Simulation summary

Calculations on Al on Zr's site next to W on Hf's site in HfZrO4 (Pc) (polar orthorhombic phase, Hf and Zr in alternate (001) planes, charge +2, spin 1/2, about C1 symmetry, nucleus: Zr with 7 O at 2.06 to 2.30 Å, 3.64 Å from the atom with the most spin) with PBEsol on HSE06 geometries (remark: the isotropic part is numerically unsure by about 3 MHz; the isotropic part lacks core polarization) yield an isotropic component of the ⁹¹Zr hyperfine tensor of 5.30 MHz.
With r2SCAN with a full core hole, we obtain for an O atom (neighbours Zn at 1.96 Å (which has 4 O), Zn at 2.04 Å (4 O), In at 2.15 Å (6 O), In at 2.15 Å (5 O)) in non-crystalline In–Ga–Zn oxide with [In]:[Ga]:[Zn] = 1:1:2 (no defects, quench #6, broadening = 1 eV, energy calibrated to expt. ZnO peak) (remark: not checked against measurements; a learned potential made the glass) an O K-edge XANES peak height (absolute cross section, peak 1 of 4) of 0.81 Mb, an O K-edge absorption cross section at the 2nd of 4 peaks of 0.97 Mb, an O K-edge XANES peak cross-section (peak 3 of 4) of 0.40 Mb and an O K-edge absorption cross section at the 4th of 4 peaks of 0.40 Mb.
Calculations on HCHO* → HCO* + H* on Rh(111) with 2.5 Me-amd per nm² (1.57 nm² cell, Me-amd: N,N'-dimethylacetamidinate) with RPBE//rev-vdW-DF2 yield a reaction barrier measured from the adsorbed reactant of 0.12 eV and a reverse E_a relative to isolated adsorbed products of 0.67 eV.
Calculations on the band of the rock of CH2 bonded to two C (mixed with the twist of CH2 bonded to C and Ir; bend of CH bonded to two C and Ru; the higher in wavenumber of 2 such; one mode per cell) at the reacting site after the step Ru(EtCp)2 → C14H17Ru* + H* (Ru(EtCp)2 dissociates at a C-H bond of an ethyl's CH3) on Ir(111), with a quarter layer of O in fcc hollows (2×2) (1.0 nm² supercell) with r2SCAN+rVV10 (remark: the product may have lower forms) yield a proportion of the band due to the named motion of 38 %.
Calculations on Sc on Hf's site in HfC (Fm-3m) with r2SCAN yield a Bader charge on Sc of 1.73 e, a local magnetic moment on Sc of 0 μB, a relaxation volume ΔV_rel of 0.2 Å^3 and a closest Sc-C contact of 2.34 Å.
With r2SCAN+rVV10, we obtain for a loss peak (mostly the O-H stretch of OH bonded to Al) in the infrared difference spectrum (after less before, reacting groups only, field normal to the surface, 20 cm-1 line width) of the step Al-O-H* + Hf(NMe2)4 → Al-O-Hf(NMe2)3* + HNMe2 (earlier: AlMe3 monomer binds at O-H and loses Me as CH4, then H2O replaces the grafted group's Me with OH, releasing CH4 (twice)) on hydroxylated (101) face of α-cristobalite SiO2 with 4.9 OH nm⁻² present as single silanols (1.6 nm² supercell) (remark: not checked against measurements; the product may have lower forms) a loss of infrared intensity per cell, expressed as that of a single line of equal height of 29 km/mol.
Calculations on an O atom (bonded to H and O, and to Zr of the surface; donating an H bond to O) of intact adsorbed H2O2 on hydroxyl-covered monoclinic ZrO2(-111) with a bridging OH density of 4.5 × 10¹⁴ cm⁻² (adsorption density 0.75 nm⁻²) with r2SCAN ΔSCF on r2SCAN+rVV10 geometries (remark: not checked against measurements; at best metastable, as a reacted form is lower; a bond of the surface opens; less sure, as electrons probably drifted into a level that the hole pulls down) yield an O 1s BE shift (ref. O bound to H and O in H2O2 gas) of -2.88 eV and a final-state contribution to the O 1s core-level shift vs. gas-phase H2O2 O bonded to H and O of -2.57 eV.
Calculations on gaseous GaH3(PMe3) (name: trihydrido(trimethylphosphine)gallium) with binary-encounter-Bethe (BEB) theory on G0W0 levels//ωB97X-D3(BJ) (remark: not checked against measurements) yield an electron-impact ionisation rate coefficient for Maxwellian electrons at kT = 2 eV of 5.4e-16 m³/s, an electron-impact ionisation rate coefficient for Maxwellian electrons at kT = 3 eV of 4.1e-15 m³/s, an electron-impact ionisation rate coefficient for Maxwellian electrons at kT = 5 eV of 2.6e-14 m³/s and an electron-impact ionisation rate coefficient for Maxwellian electrons at kT = 10 eV of 1.3e-13 m³/s.
With r2SCAN on r2SCAN+rVV10 geometries, we obtain for intact adsorbed SiHMe3 on bare TiO2 anatase (101) surface (adsorption density 0.86 nm⁻²) a ΔE_vac (adsorbate-covered minus adsorbate-free surface) of -0.61 eV.
With DD-PBE0 on HSE06 geometries, we obtain for a silver-for-aluminum substitution in sapphire (Al2O3) (charge -1, spin 1/2, about C1 symmetry, nucleus: Al with 6 O at 1.82 to 2.01 Å, 2.83 Å from the atom with the most spin) (remark: the isotropic part lacks core polarization) an isotropic ²⁷Al HFCC of -5.21 MHz and a b(²⁷Al) = (A_∥ − A_iso)/2 of 0.53 MHz.
Calculations on the reaction HCl* → Cl* + H* on Si-terminated TaSi2(10-12) precovered with 9.2 Cl per nm² (1.53 nm² surface supercell) with RPBE//rev-vdW-DF2 (remark: the layer has a lower arrangement that the search missed; the surface itself rearranges; the layer rearranges into a higher form than its reference, and a lower one may exist; may include a further rebuilding of the surface; the layer is metastable) yield a transition-state energy referenced to the vapour-phase reactant of 2.00 eV and an E_TS(covered) − E_TS(clean), both relative to the gas phase of 1.81 eV.
Calculations on gaseous Sn(nBu)Cl2 (name: butyldichlorotin) with G0W0@ωB97X-D3(BJ)//ωB97X-D3(BJ) (remark: not checked against measurements) yield a binding energy of occupied level 19 counted down from the HOMO, degenerate levels counted once of 21.3 eV, a binding energy of occupied level 20 counted down from the HOMO, degenerate levels counted once of 23.5 eV, a binding energy of occupied level 21 counted down from the HOMO, degenerate levels counted once of 24.2 eV, a binding energy of occupied level 22 counted down from the HOMO, degenerate levels counted once of 24.8 eV and a binding energy of occupied level 23 counted down from the HOMO, degenerate levels counted once of 25.4 eV.